First-principles data

| compound | space group | case | measured | method | computed smallest direct gap [eV] |
|---|---|---|---|---|---|
| hexagonal ordered In0.5Ga0.5Se | No. 186 | - | - | LDA | 0.373 |
| monoclinic BiSb3SeTe5 | No. 8 | two-dimensional (2D) nanosheet, 1 layer | - | HSE | 1.346 |
| rhombohedral ordered Si0.5Ge0.25Sn0.25 | No. 160 | - | - | HSE | 0.563 |
| monoclinic BiSbSTe2 | No. 12 | two-dimensional (2D) nanosheet, 2 layers | - | PBE+D3(BJ) | 0.557 |
| wurtzite MgTe | - | - | band gap = 3.49 eV (β, wurtzite, direct) | PBE0@PBE | 3.931 |
| orthorhombic Ga3PAs2(0 1 0) slab | No. 44 | 17.8 Å film | - | PBE+D3 | 1.027 |
| cubic NaPF6 | No. 225 | - | - | PBE+D3(BJ) | 7.237 |
| trigonal ordered Sn0.25Ge0.75(10-10) slab | No. 164 | 14.4 Å film, hydrogen-capped | - | PBE0+D3(BJ)-ATM | 1.409 |